DFT results

## ordered Sc$_{0.25}$Al$_{0.75}$N in #8, magnesium substituting for aluminum (Mg$_{\mathrm{Al}}$), 2a site at (0.24, 0, 0.9)
r2SCAN with HSE06 band edges results
emission width at 300 K (electron capture at charge 0): 0.44 eV

## CsCrP$_2$O$_7$ in #14, (100) slab, O-terminated, with O beneath
r2SCAN+U results
theoretical gap at face: 2.48 eV

## SrLaPS in #160, (11$\bar{2}$0) slab, SrLaPS-terminated, with SrLaPS beneath, from the bulk band edges
r2SCAN+rVV10 results
ionization energy: 4.12 eV

## CaAl2Si2-type BaCd$_2$As$_2$, cadmium-on-arsenic antisite (Cd$_{\mathrm{As}}$), at the defect's most favorable μ limit
r2SCAN+rVV10 with HSE06 band edges results
remark: further charges may be stable
formation energy with Fermi level in mid gap: 2.14 eV